r2SCAN gives Ta in place of Cu at a Σ5 symmetric tilt grain boundary in FCC Cu (boundary plane (210), tilt axis [001]) (one Ta atom per 0.14 nm² of boundary, pulled along its normal at 0 K with the lateral lattice held, 30-site bicrystal 3.6 Å across at its narrowest with boundaries 12 Å apart, strain counted from the clean bicrystal's length, tension positive) an axial stress at an applied strain of 18% of 19.9 GPa, an axial stress at an applied strain of 21% of 21.0 GPa, an axial stress at an applied strain of 24% of 21.5 GPa, an axial stress at an applied strain of 27% of 21.9 GPa and an axial stress at an applied strain of 28.5% of 22.0 GPa.

rev-vdW-DF2 predicts that SiH$_2$Cl$_2$ on CH$_3$-covered C54 TiSi$_2$(111) (Si-terminated, initially 10.3 CH$_3$/nm²) (1.36 nm² cell) (remark: the surface itself rearranges; the layer rearranges into a lower form than its reference; an adsorbed state may be short-lived; the layer has a lower arrangement that the search missed; may include a further rebuilding of the surface) has a Bader net charge Q$_{ads}$ of -0.01 e, a change in work function due to adsorption of 0.26 eV and a highest harmonic vibrational frequency of the adsorbate of 2215 cm⁻¹.

r2SCAN gives a Zn atom (bonded to 4 O; 3.84 Å from the defect) at interstitial H (charge +1; as a hydroxyl; nearest metals Zn at 2.4 Å, Zn at 2.4 Å, Zn at 2.5 Å, Zn at 2.7 Å and In at 2.7 Å) in a-InGaZnO (In:Ga:Zn = 1:1:4) (remark: not checked against measurements; a learned potential made the glass; without the cell's charged background, about 0.2 eV higher per unit of positive charge; with the core hole its sign may differ) an initial-state Zn 1s core-level shift (CLS) from the mean Zn binding energy in the defect-free film of 0.12 eV and an initial-state Zn 1s core-level binding energy shift relative to the same atom in the defect-free structure of 0.20 eV.

rev-vdW-DF2 predicts that SiHI$_2$ adsorbed on Co/Si-terminated CoSi(100) precovered with 1.3 iPr-amd per nm² (1.56 nm² cell, iPr-amd: N,N'-diisopropylacetamidinate) (remark: a bond is so stretched that an adsorbate may be little more than its pieces) has a nearest surface Co distance from adsorbate I of 2.58 Å, a nearest surface Co distance from adsorbate Si of 2.33 Å, a shortest Si_ads–Si_surf distance of 2.72 Å, a nearest surface Co distance from adsorbate H of 1.55 Å, a silicon–hydrogen bond length in the adsorbate of 1.86 Å and a silicon–iodine bond length in the adsorbate of 3.12 Å.

r2SCAN predicts that an O vacancy with one H 3.6 Å away (charge 0; as H on metal; the missing O was bonded to 1 In, 1 Ga and 1 Zn; the metals nearest to the vacant site are In at 1.9 Å, In at 2.0 Å, In at 2.1 Å, In at 3.3 Å and In at 3.8 Å) in a-InGaZnO (In:Ga:Zn = 2:1:2) (remark: not checked against measurements; a learned potential made the glass; this form is never the stable one in HSE06) has a standard deviation σ of the entire In, Ga and H hyperfine pattern in ESR of 212.2 mT, a standard deviation of the full EPR spectrum due to In, Ga and H hyperfine splittings excluding the largest-contributing nucleus of 75.9 mT and a participation ratio P of the spin distribution (~160-atom cell, whole cell = 1) of 0.077.

r2SCAN with HSE06 band edges predicts that the point defect Cu$_\text{La}$ in A-type La$_2$O$_3$ (remark: less sure for a partly filled d or f shell; r2SCAN misplaces the host's 4f levels; a charge may not be stable; a lower state may be missing; an unsure finite-size correction; the host's gap may be too narrow; this method missed its lab check) has a (2-/4-) thermodynamic transition level above the valence band edge of 5.01 eV and a (2-/4-) thermodynamic transition level below the conduction band edge of 0.28 eV.

r2SCAN ΔSCF on r2SCAN+rVV10 geometries gives a Zn atom (bonded to 7 Al of the surface) of the adsorbed product of the step ZnEt* → Zn* + Et* (earlier: ZnEt2 dissociates at its bond to Et) on clean Al(111) (coverage 0.91 per nm²) (remark: its lab check passed, but had no case like this; its calibration, in a metal, may not carry over; the product may have lower forms) a binding energy of the Zn 2p3/2 photoemission line (zero at the Fermi level, calibrated using one measured line) of 1021.58 eV.

RPBE gives F at the coincidence boundary between Ru (0001) and trigonal α-quartz SiO$_2$ (0001) terminated by O (one solute atom per 0.82 nm², matched at 13:4 surface cells, rotated by 13.9°, SiO2 strained by -0.9% and -0.9%) (remark: the same calculation in r2SCAN missed its lab check; an idealized interface, with no sites tried inside the SiO2; a lower, rearranged form isn't counted; may depend strongly on the coverage; the fracture surfaces are metastable; the bare oxygen-rich face may have a lower form) a ΔW$_{sep}$ per solute atom (Rice-Wang), solute on the Ru fracture surface, negative for embrittlement of -1.17 eV.

r2SCAN+rVV10 predicts that hexafluoroacetylacetone (enol) adsorbed on GaN(0001), with OH on three in four of the top Ga atoms and H2O on the rest (coverage 0.95 per nm², intact) (remark: the slab has an unscreened polarization field; the surface is metastable, as it has a lower form; at best metastable, as a reacted form is lower in r2SCAN+rVV10) has a sum of the net atomic Bader charges over the adsorbate of -0.09 e and a shift in the local vacuum level above the surface upon adsorption of 0.55 eV.

TASK gives the Si_N defect near the interface of Si$_3$N$_4$ with the polar faces of GaN (3.9 Å into the GaN from interface 1, the Ga face, (0001), of GaN against Si3N4) (remark: one site in one model; a metastable level in HSE06; the same calculation in HSE06 missed its lab check) a thermodynamic charge-state transition energy (0/-1) from the valence band top of GaN of 1.48 eV.

r2SCAN gives the (Ag$_\text{Ta}$ + V$_\text{Ta}$) complex in cubic Ta in No. 229 (in the lowest form on its migration path) (remark: the same calculation in PBEsol missed its lab check) a lowest eigenvalue of the elastic dipole tensor (positive for lattice expansion) of -12.1 eV, an intermediate principal elastic dipole component (sign convention: positive = expansive) of -12.1 eV and a largest eigenvalue of the defect force-dipole tensor (positive when the defect expands the lattice) of -10.9 eV.

r2SCAN predicts that the point defect Au$_\text{Zr}$ in monoclinic ZrO$_2$ in No. 14 (net spin 0 μB at charge +1 and 1 μB at charge 0) (remark: one charge is never the lowest (negative U)) has a mass-weighted lattice relaxation ΔQ between the +1 and 0 charge states of 3.75 amu^½ Å and a largest atomic displacement between the +1 and 0 charge states of 0.65 Å.

r2SCAN+rVV10//rev-vdW-DF2 gives the reaction Ni(CH2CHCH2)(Cp)* → Ni(CH2CHCH)(Cp)* + H* on Ni-terminated δ-Ni2Si(100) (axes b < a < c) precovered with 22.9 Ni per nm² (1.05 nm² cell) (remark: the same calculation in rev-vdW-DF2 missed its lab check on clean surfaces' barriers; the barrier may be too high, as the path starts above the reactants' lowest state; may include the slab's own magnetism; the program warned about an electronic state) a transition-state energy referenced to the vapour-phase reactant of -3.65 eV.

RPBE//rev-vdW-DF2 gives the reaction Ni(Cp)* → Ni(cyclo[CCHCHCHCH])* + H* on Al-terminated Ni2Al3(10-11) an intrinsic activation energy of the surface step, from the adsorbed reactant of 1.71 eV.

ωB97M-V/SMD//B3LYP-D4 gives the aqueous cleavage of the Ga-O bond of Ga(OH)2(H2O)-OSn(OH)3 (a cluster model of an oxide of In, Ga, Zn or Sn, such as IGZO or ITO) by H2O2 (keeping its O-O bond) (3 further explicit waters, etchant at 1 mol/L, a path on which the metal first binds the new group) (remark: this method missed its lab check; the metal has fewer neighbors than in many solids, so may react far more easily than its film; the metal may hold too few waters; ωB97M-V's barriers on metals are below measured ones; forms with a further bridge, which can be much lower, were left out) an implicit solvation contribution to the free energy barrier at 25 °C of -25.4 kJ mol⁻¹, a zero-point correction to the Gibbs free energy barrier at 25 °C of -4.2 kJ mol⁻¹, a thermal enthalpy part of the Gibbs energy barrier at 25 °C of -0.4 kJ mol⁻¹ and an entropy term (-TΔS) of the free energy barrier at 25 °C of -0.1 kJ mol⁻¹.

r2SCAN on r2SCAN+rVV10 geometries gives an O atom (in C3NiO3; bonded to C; O-C 1.16 Å; one of 2 alike) of the adsorbed product of the step Ni(CO)4 → Ni(CO)3* + CO* on bare Ir(111) (coverage 0.98 per nm²) (remark: the product may have lower forms) a ground-state partial charge on O from Bader analysis of -1.11 e, a final-state partial charge on O from Bader analysis, including the charge of the core hole of -0.72 e and a core-hole-induced increase in the adsorbate's Bader electron count (overestimates CT) of 0.92.

rev-vdW-DF2//r2SCAN+rVV10 predicts that the etch step (*O)2(*SiCl)SiCl + Cl(g) → (*O)(*SiCl)SiCl2 + *O• (Cl• breaking the Si-O back bond, from the Si side; O inserted in two of its back bonds) on Cl-terminated Si(100)-(2×1), one Cl per dimer atom (1.18 nm² cell) (remark: not checked against measurements; other bonds change too; without the halogen atom's spin-orbit coupling) has a reaction energy from the separated reactants to the product of -2.02 eV.

r2SCAN gives the (Lu$_\text{Hf}$ + Nb$_\text{Hf}$) complex in monoclinic HfO$_2$ (charge 0, atom: O with 1 Nb at 1.89 Å, 1 Hf at 2.18 Å and 1 Lu at 2.21 Å, 1.9 Å from the defect) a ground-state q$_{Bader}$(O) of -1.21 e and a Δq$_{Bader}$(O) relative to the pristine bulk of 0.09 e.

r2SCAN predicts that InAs (F-43m) with N on 3.12% of the As sites (5.6×10²⁰ cm⁻³) (periodic array of neutral dopants, at the undoped r2SCAN+rVV10 lattice, site symmetry -43m) (remark: not checked against measurements) has an average distance from N to its nearest neighbors of 2.260 Å, a displacement of the N atom from its ideal lattice site of 0.00 Å and a ⟨d$_{NN}$⟩ of the replaced atom in the pure host of 2.634 Å.

PBEsol gives the band of the antisymmetric deformation of CH3 bonded to O (2 modes per cell) at the reacting site before the step OMe* → O* + CH3* (earlier: OMe is adsorbed alone) on clean Rh(111) (1.0 nm² cell) (remark: not checked against measurements) an absolute IR intensity A per cell (E-field perpendicular to the surface) of 0.0 km/mol.

HSE06 ΔSCF gives an Al atom (bonded to 3 N at 1.85 Å; 2.1 Å from the defect's centre; 1.4 Å into the Al0.25Ga0.75N from the interface at the Ga face (0001) of GaN) at an N vacancy (charge +1; 3.5 Å into the Al0.25Ga0.75N from the interface at the Ga face (0001) of GaN) in a stack of pseudomorphic Al0.25Ga0.75N on GaN(0001) (remark: atoms' shifts narrowly missed their lab check; one small model of the interface; the alloy is an ordered stand-in; the frozen core made Al's shifts 12% off in test molecules) an Al 2p XPS chemical shift relative to the average binding energy inside defect-free Al$_{0.25}$Ga$_{0.75}$N of 0.94 eV.

RPBE//rev-vdW-DF2 predicts that the reaction Al(N(CH3)2)(dmap)* → Al(dmap)* + N(CH3)2* on Al/Cu-terminated θ-CuAl2(101) (dmap: 1-dimethylamino-2-propoxide) (remark: this method puts whole depositions too far uphill) has a surface reaction energy ΔE, each adsorbate in its own cell of -0.09 eV.

HSE06 on r2SCAN geometries gives an O atom (bonded to 3 In; 3.43 Å from the defect) at an O vacancy with one H 4.1 Å away (charge -1; as H on metal; the missing O was bonded to 1 In and 2 Ga; the metals nearest to the vacant site are In at 1.6 Å, In at 1.6 Å, In at 2.9 Å, In at 3.2 Å and Ga at 3.5 Å) in amorphous ternary oxide containing indium and gallium in a mole ratio of 2 to 1 (remark: such values missed their lab check; a learned potential made the glass; metals trap two of the electrons, and in HSE06 such forms are almost never as stable as charge +1; the sign means little, as η is near 1) a C_Q(¹⁷O) of -4.51 MHz.

ωB97M-V/SMD//B3LYP-D4 gives HCl-induced cleavage of the In-O bond in the In(OH)$_2$(H$_2$O)-OZn(OH)(H$_2$O)$_2$ cluster model of an In, Ga, Zn or Sn oxide (e.g. IGZO or ITO), in aqueous solution (3 further explicit waters, etchant at 1 mol/L, its parts already together, a path on which the metal first binds the new group) (remark: this method missed its lab check; the change with temperature is unreliable; the metal has fewer neighbors than in many solids, so may react far more easily than its film; the metal may hold too few waters; ωB97M-V's barriers on metals are below measured ones; forms with a further bridge, which can be much lower, were left out) a Gibbs free energy barrier at 80 °C (largest rise from the reactants or any preceding minimum) of 35.1 kJ mol⁻¹ and a common logarithm of the transition-state theory (TST) rate per bond per second with 1 molar pre-associated etchant at 80 °C of 7.7.

DD-r2SCAN gives the point defect Hf$_\text{C}$ in diamond (C) (in its lowest form at each charge) a lowest of the three principal elastic dipole components, charge +1, Fermi level pinned to the VBM (positive = lattice dilation) of 26.5 eV, a middle eigenvalue of the elastic dipole tensor, charge state +1, E$_F$ at the valence band maximum (positive for lattice expansion) of 48.0 eV and a largest principal value of the elastic dipole tensor in charge state +1 with the Fermi level at the VBM (positive for lattice expansion) of 63.7 eV.

PBEsol on r2SCAN geometries gives amorphous SiOCN with 11% H and one added Ag atom (charge +1, Fermi level at mid-gap, mean over cells' lowest sites) (remark: not checked against measurements; the glass is a bond-switching model) a solution energy relative to bulk Ag of 2.19 eV and a solution energy relative to a free Ag atom of -0.89 eV.

HSE06 ΔSCF on r2SCAN+rVV10 geometries gives a Si atom (in C3H9Si; bonded to 3 C, and to F of the surface) of reacted SiMe3Cl (split into C3H9FSi (with F from the slab, with no bond to the surface) and Cl (on Zn)) on fluorinated wurtzite ZnO(0001), with 5.6 bridging F per nm² (coverage 0.92 per nm²) (remark: its lab check passed, but had no case like this; the slab has an unscreened polarization field; the slab's own field lowers the top's lines by roughly 0.2 eV against the substrate's; other products may be lower) a Si 2p3/2 core ionization energy (relative to the vacuum level of the surface with no adsorbate, calibrated using one experimental peak) of 107.16 eV.

LAK on r2SCAN geometries gives an O atom (neighbours In at 2.19 Å (which has 6 O), In at 2.21 Å (4 O), In at 2.23 Å (6 O), In at 2.23 Å (6 O); 2.85 Å from the defect) at interstitial H (charge -1; as H on metal; nearest metals In at 1.8 Å, In at 3.1 Å, In at 3.4 Å, In at 3.5 Å and In at 3.5 Å) in a-InGaZnO (In:Ga:Zn = 4:1:1) (remark: such values missed their lab check; a learned potential made the glass; usually not the lowest form at this charge) a C_Q(¹⁷O) of 1.53 MHz and a quadrupole asymmetry parameter η of 0.52.

optB88-vdW//rev-vdW-DF2 gives the reaction cyclo[C(CH3)(Si)CHCHCHCH]* → (MeCp)* + Si* on Sc/Si-terminated ScSi(010) (axes c < a < b) (remark: not checked against measurements) a surface reaction energy ΔE, each adsorbate in its own cell of -1.67 eV.

r2SCAN predicts that hexagonal Ge$_3$N$_4$ in No. 176 (β-Si3N4-type structure, in tension along [2-1-10], other stresses relaxed) (remark: this method missed its lab check; the crystal gives way abruptly) has an ideal tensile strength (ITS, first local maximum in true stress) of 38.6 GPa.

HISS + transition-state theory with a kT/h prefactor predicts that a regular Si–O bond in the interfacial region of SiO$_2$ on Si(001) (0.7 Å into the amorphous SiO2 from interface 1, total charge 0, reaction: among the atoms of Si-O + HF, a step that breaks F-H and forms Si-F and O-H) (remark: one path at one site in one model; a more direct path may be much lower; not checked against measurements) has a common logarithm of the zero-point-corrected back-reaction rate in s⁻¹ at 125 °C of 9.5 and a common logarithm of the zero-point-corrected back-reaction rate in s⁻¹ at 400 °C of 11.1.

optB88-vdW on rev-vdW-DF2 geometries predicts that an ordered monolayer of the amine C8H19N (R-NH2 → RNH2*, R = octyl) on bare Re(0001) (5.08 molecules per nm², 1 per cell) (remark: not checked against measurements; noisy by about 0.05 eV) has a substrate work function before coating of 5.25 eV.